With r2SCAN shifted to the HSE06 gap, we obtain for IrCsS2 in #166 a refractive index at long wavelengths of 2.77, an electronic permittivity of 7.68, a refractive index at 589 nm of 3.05, a birefringence at long wavelengths of 0.485, a birefringence at 589 nm of 0.669 and an onset of direct absorption at 1 per μm of 2.50 eV. With r2SCAN+rVV10 shifted to the HSE06 gap, we obtain for 1T-Sc<sub>2</sub>CCl<sub>2</sub> a refractive index at long wavelengths of 2.59, an electronic permittivity of 6.71, a refractive index at 589 nm of 3.56, a birefringence at long wavelengths of 0.291, a birefringence at 589 nm of 1.336 and an onset of direct absorption at 1 per μm of 2.01 eV. With r2SCAN+rVV10 shifted to the HSE06 gap, we obtain for the potassium lead thorium sulfide K<sub>2</sub>PbThS<sub>4</sub> in P2/m, monoclinic a refractive index at long wavelengths of 2.34, an electronic permittivity of 5.46, a refractive index at 589 nm of 2.48, a birefringence at long wavelengths of 0.210, a birefringence at 589 nm of 0.270 and an onset of direct absorption at 1 per μm of 3.50 eV. Calculations on Cs4Rb2BiAs in P-6m2 with r2SCAN+rVV10 shifted to the HSE06 gap yield a refractive index at long wavelengths of 2.72, an electronic permittivity of 7.40, a refractive index at 589 nm of 1.93, a birefringence at long wavelengths of 0.105, a birefringence at 589 nm of 0.646 and an onset of direct absorption at 1 per μm of 0.75 eV.